Calculated properties

| crystal | symmetry | method | result |
|---|---|---|---|
| Rh₆Ga₅Ge | Cmmm, no. 65 | DFT-r2SCAN | Im ε_inter at ħω = 0.5 eV 30; Im ε_inter at ħω = 0.75 eV 23; Im ε_inter at ħω = 1 eV 21; Im ε_inter at ħω = 1.25 eV 20; Im ε_inter at ħω = 1.5 eV 15; Im ε_inter at ħω = 2 eV 15 |
| SrPd4Zn2Al | R-3m | DFT-r2SCAN | n(Pd 4d) per atom summed over filled states 9.5; E_F-referenced center of mass of the occupied Pd 4d partial DOS -3.33 eV; n(Zn 3d) per atom summed over filled states 10; E_F-referenced center of mass of the occupied Zn 3d partial DOS -7.36 eV; n(Al 3p) per atom summed over filled states 2.3; E_F-referenced center of mass of the occupied Al 3p partial DOS -4.14 eV |
| ScCu₃Si₂ | Immm, no. 71 | DFT-r2SCAN | N(E_F) 0.28 per eV per atom |
| Ba₂HgS₅ | Pnma, no. 62 | r2SCAN+rVV10 | ΔH_f -1.4 eV atom⁻¹ |
| Ba3LaTi2O9 | P-3m1 | DFT-r2SCAN | N(E_F) 0.35 per eV per atom |
| Ba₂Zn₂Sn | Cmmm, no. 65 | DFT-r2SCAN | Zn–Zn nearest-neighbor distance 2.77 Å; nearest-neighbour Zn–Sn distance 3.10 Å; nearest-neighbour Ba–Zn distance 3.41 Å |
| Ba₂MgPd₄Ga₃ | P4̄m2, no. 115 | DFT-r2SCAN | real relative permittivity (n² − k²) at 633 nm -9.4; Im(ε) at 633 nm 12 |
| Nd₆TcO₁₂ | R3̄, no. 148 | DFT-r2SCAN | cell volume per atom 15 A^3/atom |
| Co2RhTe6 | C2/m | DFT-r2SCAN | bandgap calculated with spin–orbit coupling (SOC) 0.00 eV |
| Fe₂Si (diiron silicide) | Cmcm, no. 63 | DFT-r2SCAN | unscreened Drude plasma energy 5.55 eV; minimum Drude plasma frequency over polarization directions 5.30 eV; first (lowest) plasmon energy 20.71 eV; −ε_1/ε_2 at 633 nm 0.07; absorptance averaged over the solar spectrum in the opaque limit 40 %; luminous transmittance T_lum for a 10 nm thin film 28 % |
| Cs2Co3F8 | C2/m | r2SCAN+U | total magnetic moment per atom 0.7 μ_B/atom |
| MnNi₁₄Pt | Amm2, no. 38 | DFT-r2SCAN | Mn-site μ_spin magnitude (incl. SOC) 3.59 Bohr magnetons; Pt-site μ_spin magnitude (incl. SOC) 0.31 Bohr magnetons; total spin moment M_spin with spin–orbit coupling (SOC) 14.40 μB per formula unit |
| C₁₀H₁₄LiN₅O₃ | P1̄, no. 2 | r2SCAN+rVV10 | n(H 1s) per atom summed over filled states 0.8; normalized first moment of the occupied H 1s projected density of states about the VBM -4.85 eV |
| Sr₂AgZn₄In₃ | P4̄m2, no. 115 | DFT-r2SCAN | real relative permittivity (n² − k²) at 633 nm -7.8; Im(ε) at 633 nm 20 |
| ScZr₂Ir₃ | P3̄m1, no. 164 | DFT-r2SCAN | (ρλ)_max (worst transport axis) 7.76 ×10⁻¹⁶ Ω m² |
| Mg3In4Sn4 | C2/m | DFT-r2SCAN | ΔH_f 0.0 eV atom⁻¹ |